A neutral N vacancy defect (site 1 of 8) in Sc3In4GaBAl3N12 (P3, no. 143) (24-atom cell, from the pure elements) was studied in PBEsol, where its formation energy equals 3.99 eV. Within PBEsol, a neutral O vacancy defect (next to 2 Zr) in ordered PbZr0.5Ti0.5O3 (Pmm2, no. 25) (30-atom cell, from the pure elements) is found to have a formation energy of 5.15 eV. Within PBEsol, a neutral Se vacancy defect in ThGeSe (I4/mmm, no. 139) (30-atom cell, from the pure elements) is found to have a formation energy of 4.07 eV. Within PBEsol, a neutral Ge vacancy defect (site 5 of 11) in PbGe11 (P3m1, no. 156) (48-atom cell, Ge-rich) is found to have a formation energy of 2.11 eV. Within MACE-MPA-0 (machine-learned potential), a neutral Ni vacancy defect (site 2 of 4) in Ni4CoTi3Si4 (Pm, no. 6) (24-atom cell, from the pure elements) is found to have a formation energy of 2.15 eV. The neutral H interstitial in ordered W0.5Mo0.5Se2 (P-6m2, no. 187) (24-atom cell, from the pure elements) was studied in MACE-MPA-0+D3(BJ) (machine-learned potential), where its formation energy equals 0.55 eV. A neutral native La interstitial in lanthanum oxide (P-3m1, no. 164) (under -1% of biaxial strain in the (0001) plane, 30-atom cell, La-rich) was studied in PET-OMat-S (machine-learned potential), where its formation energy equals 5.61 eV. Within MS2, a neutral In vacancy (7-fold site) in Pt3In7 (Im-3m) (40-atom cell, In-rich) (remark: doubtful: it includes the strain energy of another functional's geometry) is found to have a formation energy of 1.89 eV. A neutral O vacancy defect (4-fold site) in lithium metaborate (P21/c, no. 14) (32-atom cell, from the pure elements) was studied in r2SCAN+rVV10 (remark: doubtful: it includes the strain energy of another functional's geometry), where its formation energy equals 6.93 eV. A neutral Pd vacancy defect (12-fold site) in CdPd5As (P4/mmm, no. 123) (28-atom cell, from the pure elements) was studied in PET-MAD-S 1.6 (machine-learned potential), where its formation energy equals 1.20 eV. Within PBEsol, a neutral Al antisite on the As site in ordered AlAs0.5Sb0.5 (P-4m2, no. 115) (32-atom cell, from the pure elements) is found to have a formation energy of 3.00 eV. The neutral C interstitial in CuAl2 (C2/m, no. 12) (36-atom cell, Al-rich) was studied in revPBE+D3(BJ) (remark: doubtful: it includes the strain energy of another functional's geometry), where its formation energy equals 1.19 eV. A neutral W vacancy in WMoSi4 (P21/m) (24-atom cell, from the pure elements) was studied in PBEsol, where its formation energy equals 3.34 eV. A neutral Cd vacancy defect in fluorite cadmium fluoride (Fm-3m, no. 225) (24-atom cell, Cd-rich) was studied in PBE+D3, where its formation energy equals 8.24 eV. A neutral H vacancy in fluorite-type LuH2 (Fm-3m) (24-atom cell, Lu-rich) was studied in PBE, where its formation energy equals 0.29 eV. The neutral C interstitial in AgCuRu (I4mm, no. 107) (27-atom cell, from the pure elements) was studied in PBEsol, where its formation energy equals 3.61 eV. A neutral O vacancy defect in rutile hafnium oxide (24-atom cell, O-rich) was studied in LDA, where its formation energy equals 7.66 eV. A neutral S vacancy defect (site 3 of 5) in ordered Hg0.4Zn0.6S (Cm, no. 8) (30-atom cell, from the pure elements) was studied in r2SCAN, where its formation energy equals 4.13 eV. A neutral Mg vacancy defect in ordered Mg0.25Zn0.75S0.75Te0.25 (P3m1, no. 156) (32-atom cell, from the pure elements) was studied in PBEsol (remark: doubtful), where its formation energy equals 4.46 eV. A neutral native Al interstitial in AlInYN3 (P3m1, no. 156) (24-atom cell, from the pure elements) was studied in PET-OMat-S (machine-learned potential), where its formation energy equals 4.42 eV. A neutral F vacancy defect (next to 6 Cs) in ordered Cs0.75Rb0.25F (Pm-3m, no. 221) (32-atom cell, from the pure elements) was studied in r2SCAN, where its formation energy equals 6.36 eV. Within rVV10, a neutral As vacancy defect in AsSbSe3 (Pnma, no. 62) (40-atom cell, from the pure elements) is found to have a formation energy of 1.93 eV. A neutral N vacancy in Cs2FeCdC6N6 (Fm-3m) (32-atom cell, from the pure elements) was studied in RPBE (remark: doubtful: it includes the strain energy of another functional's geometry), where its formation energy equals 4.60 eV. Within PET-OMat-S (machine-learned potential), a neutral N vacancy defect (site 7 of 7) in TiZrHf5N7 (Cm, no. 8) (42-atom cell, from the pure elements) is found to have a formation energy of 2.98 eV. Within MACE-MPA-0 (machine-learned potential), a neutral Ti antisite on the Zr site (site 1 of 2) in ordered Hf0.25Zr0.5Ti0.25O2 (Cmm2, no. 35) (24-atom cell, from the pure elements) is found to have a formation energy of 1.13 eV. Within PBE, a neutral Sb vacancy defect in Al3AsSb2 (Cm, no. 8) (30-atom cell, from the pure elements) (remark: doubtful: it includes the strain energy of another functional's geometry) is found to have a formation energy of 3.06 eV. Within PBEsol, a neutral Al vacancy defect (site 3 of 4) in Al8LaK (C2/m, no. 12) (30-atom cell, from the pure elements) (remark: doubtful: it includes the strain energy of another functional's geometry) is found to have a formation energy of 0.90 eV. Within SevenNet-l3i5 (machine-learned potential), a neutral W vacancy defect in ordered Ta0.5Nb0.5WSe4 (P-6m2, no. 187) (36-atom cell, from the pure elements) (remark: doubtful: it includes the strain energy of another functional's geometry) is found to have a formation energy of 2.98 eV. A neutral In vacancy defect in ordered Sc0.75In0.25N (Pm-3m, no. 221) (32-atom cell, from the pure elements) was studied in LDA, where its formation energy equals 4.63 eV. Within PET-OMat-S+D3(BJ) (machine-learned potential), a neutral Zn vacancy defect in rocksalt zinc oxide (Fm-3m, no. 225) (32-atom cell, Zn-rich) is found to have a formation energy of 3.73 eV. A neutral Sb-on-Ga antisite in GaAl2P2Sb (P3m1) (24-atom cell, from the pure elements) was studied in PBEsol (remark: doubtful), where its formation energy equals 2.13 eV. Within AM05, the neutral Li interstitial in ordered In0.5GaAl0.5O3 (R3, no. 146) (40-atom cell, from the pure elements) (remark: doubtful: it includes the strain energy of another functional's geometry) is found to have a formation energy of 0.38 eV.